Computed values

HSE gives the V_{Si}–S_{Si} center in c-elemental silicon (charge +1, spin 1/2, about Cs symmetry, nucleus: Si with 4 Si at 2.35 to 2.36 Å, 5.89 Å from the atom with the most spin) a net spin on the atom (in its Voronoi cell) of 0.015 electrons, a net s spin on the atom (in its PAW sphere) of 0.001 electrons and a net p spin on the atom (in its PAW sphere) of 0.005 electrons.